Calculated properties

We ran r²SCAN on Lu substituting for La in LaCN2F (space group Cmcm) (1 in 6) and found that its computed largest eigenvalue gap in the neighborhood of the Fermi level is 3.120 eV and its computed energy gap between occupied and unoccupied states is 3.120 eV. When the (010) surface of GaAlS2Se (space group Cm) (5.6 Å film) is calculated with HISS (remark: doubtful: the cells may differ in a second way, such as a distortion that only some of them made, so their differences needn't come from the stated change), the conduction band minimum below the vacuum level is 3.82 eV. We ran GGA-PBEsol on PdTl2Br5Cl (space group I4mm, #107) and found that its V/N is 28.0 Å³ per atom. When MoFePt14 (space group P4/mmm, #123) is calculated with r2SCAN+rVV10, the density of states within about 0.4 eV of the Fermi energy is 0.967 states/eV per atom, the spin polarisation of the electronic states near the Fermi level is -0.20 % and the largest on-site spin moment is 3.606 μB. We ran r2SCAN+D3(BJ)-ATM on the B-type Lu2O3 (100) surface (11.2 Å film) and found that its conduction band minimum below the vacuum level is 1.65 eV. As measured, Lu2O3 (Ia-3) has an electron affinity of 2 eV. We ran LDA on Al4NP3 (space group R3m, #160) and found that its electron effective mass m* is 0.18 m_e. When a Te_Br center in BeCu2Br4 (space group I-42m, #121) (1 in 20) is calculated with HSE06 (remark: doubtful: it includes the strain energy of another functional's geometry), the substitutional energy is 1.92 eV. When Ir6Rh6Ti3Al (space group Fmm2, #42) is calculated with GGA-PBEsol, the density of states within about 0.4 eV of the Fermi energy is 0.823 states/eV per atom, the Voigt–Reuss–Hill shear modulus is 147.0 GPa, the polycrystalline Young's modulus (Hill) is 376.8 GPa, the highest zone-center phonon frequency of the computed cell is 291.2 cm^-1, the ΔH_mix relative to Ir3Rh3Al2 (Pmmm) and Ir3Rh3Ti2 (Pmmm) is -5.939 meV atom⁻¹ and the Poisson's ratio (Hill) is 0.281. We ran r2SCAN+SOC on PtAl4Ge (space group P4/mmm) (remark: doubtful: it includes the strain energy of another functional's geometry) and found that its formation enthalpy is -0.51 eV atom⁻¹. We ran PBE0 on Al2Te3 (space group I41md, #109) and found that its computed band gap is 3.09 eV. Measurements on Al2Te3 (hexagonal, P63mc) find a band gap of 2.3 eV. When Ta3Te2Se4 (space group Cm, #8) is calculated with r²SCAN, the density of states within about 0.4 eV of the Fermi energy is 0.352 states/eV per atom. We ran EAM (force field) on the Ta3Al2 (100) surface (space group P4/mbm, #127) (6.9 Å film) and found that its surface energy σ is 1.09 J/m². We ran AM05 on Mg2PtSn (space group P63/mmc, #194) (remark: without LO-TO splitting) and found that its top zone-centre optical mode is 314 cm^-1. When Cd5HgSe6 (space group P31m, #157) is calculated with PET-OMAD-S+D3(BJ) (machine-learned potential), the Voigt–Reuss–Hill shear modulus is 12.55 GPa, the polycrystalline Young's modulus (Hill) is 35.03 GPa, the ΔH_mix relative to CdSe (P63mc) and HgSe (P63mc) is 2.290 meV atom⁻¹, the Poisson's ratio (Hill) is 0.396, the longitudinal wave speed c_L in a polycrystal is 3.411 km/s and the v_t (polycrystal) is 1.416 km/s. We ran r²SCAN on Pd4Cu3Ga (space group I4/mmm, #139) and found that its density of states within about 0.4 eV of the Fermi energy is 0.261 states/eV per atom. When the double perovskite Sr2CuOsO6 (100) surface (8.0 Å film) is calculated with r²SCAN, the ionization energy is 4.64 eV. When a neutral Pt vacancy (site 3 of 4) in Pt4SSe6Te (space group Cm) (24-atom cell) is calculated with HISS (remark: doubtful: a missing or small moment may come from starting with too little spin, or none), the density of states within about 0.4 eV of the Fermi energy is 0.374 states/eV per atom. We ran r2SCAN+SOC on Pd2B (space group Pnnm, #58) and found that its density of states within about 0.2 eV of the Fermi energy is 0.264 states/eV per atom. When a Sn_In center in InAl4BAs6 (space group P3m1, #156) (1 in 4) is calculated with GGA-PBEsol (remark: doubtful: it includes the strain energy of another functional's geometry), the substitutional energy is 0.79 eV. When a Pb_Te⁰ center (site 3 of 4) in Pb5SnS2Te4 (space group Pm, #6) (24-atom cell) is calculated with r2SCAN+rVV10 (remark: doubtful: the moment doesn't fit the electron count, so bands are partly filled on this k-mesh), the M_tot per cell is 1.852 μB and the largest on-site spin moment is 0.482 μB. We ran r²SCAN on the (100) surface of Ta2Ru5As (space group Pbam) (10.8 Å film) and found that its WF is 4.22 eV. When MgNbPd6 (space group P4/mmm) is calculated with HISS, the density of states within about 0.4 eV of the Fermi energy is 0.196 states/eV per atom. We ran r2SCAN+D3(BJ)-ATM on an As_Se center (next to 2 Cd and 2 Zn) in Cd3Zn5S5Se3 (space group Cm, #8) (1 in 6) and found that its substitutional energy is 2.06 eV. We ran r²SCAN on LaCe2Sn3Bi6 (space group C2/m) and found that its V/N is 29.2 Å³ per atom.